formula & space group & case & method & remark & result \\
\hline
GaSF & No. 156 & atomically thin sheet, 2 layers & HSE06+BSE & - & E$_{b}$^exc of the direct-exciton ground state 0.554 eV \\
RhPt$_{3}$(110) & No. 123 & 5.8 Å film & TASK & - & DOS near E$_{F}$ (about ±0.2 eV) 1.649 states/eV per atom \\
ZrNbFe$_{2}$As$_{2}$ & No. 31 & - & PET-OMat-S (machine-learned potential) & - & cell volume per atom 14.7 Å^3/atom \\
MnAl$_{4}$(110) & No. 87 & 4.4 Å film & WC & - & E$_{vac}$ − E$_{F}$ 3.85 eV \\
MnFe$_{4}$ & No. 139 & - & PBEsol & - & formation energy per atom 0.03 eV atom⁻¹ \\
SnHg$_{3}$Se$_{4}$ & No. 121 & Li$_{Hg}$ (site 2 of 2), 1 in 12 & rev-vdW-DF2 & doubtful: it includes the strain energy of another functional's geometry & substitution energy E$_{sub}$ -1.87 eV \\
VMoS$_{3}$Se & No. 8 & - & PBEsol+DMFT & - & calculated VBM–CBM gap 0.00 eV \\
Y$_{2}$Pd$_{2}$Au & No. 127 & - & N12-SX & - & calculated VBM–CBM gap 0.00 eV \\